[PBEsol] tetragonal CaCu2Zn2 (space group I4/mmm), Ga-for-Zn substitution, on 1 of 10 sublattice sites: substitution energy = -0.42 eV
[r2SCAN] cubic V2MoMn (space group Fm-3m), (1 1 0) surface, slab thickness = 6.2 Å (remark: doubtful): surface energy γ = 2.48 J m⁻²